Calculated properties

HSE06 hybrid DFT gives a V_B-V_N pair in c-boron nitride (charge +2, spin 1, about C3v symmetry, nucleus: B with 4 N at 1.52 to 1.58 Å, 1.52 Å from the atom with the most spin, mean of 6 alike) (remark: in a test radical the isotropic part was over 25% off the all-electron value) an isotropic hyperfine parameter a for ¹¹B of -7.44 MHz and an A_dip(¹¹B) (A∥ = A_iso + 2A_dip) of 1.49 MHz.